DFT results

| formula | system | theory | remark | TS Hirshfeld charge (reacting Si atom) [e] | TS Hirshfeld charge (reacting C atom) [e] | TS Hirshfeld charge (reacting F atom) [e] |
|---|---|---|---|---|---|---|
| a-Si3N4 slab carrying 4.3 F and 4.3 NH per nm² of surface | etch step (*N)SiF3 + COF2(g) → *N(COF) + SiF4(g) (COF2 breaking the last Si-N back bond; once the site has reacted with 2 HF), Si site, reactant r(Si-F) = 1.57, 1.58, 1.58 Å and r(Si-N) = 1.67 Å, rupture of the 1.67 Å bond, A_cell = 1.16 nm² | r²SCAN+rVV10 | one patch of a glass that a learned potential made; one site of one small amorphous model; the surface is metastable, as it has a lower form | 0.57 | 0.28 | -0.06 |